reduced-density amorphous InGaZnO$_4$ (ρ = 5.24 g cm⁻³), Zn atom (with a share of the trapped electrons; neighbours O at 2.01, 2.02 and 2.03 Å; nearest metal Zn at 2.56 Å; 1.86 Å from the defect) at an O vacancy holding one H (charge -1; as H on metal; the missing O was bonded to 1 In and 2 Zn; nearest metals In at 1.7 Å, Zn at 1.8 Å, Zn at 1.9 Å, Zn at 2.5 Å and Zn at 3.2 Å) / HSE06 ΔSCF on r²SCAN geometries (remark: not checked against measurements; a learned potential made the glass; metals trap two of the electrons, and in HSE06 such forms are almost never as stable as charge +1; without the cell's charged background, about 0.2 eV higher per unit of positive charge) / Zn 2p core-level binding energy shift relative to the Zn average in the defect-free film: 0.12 eV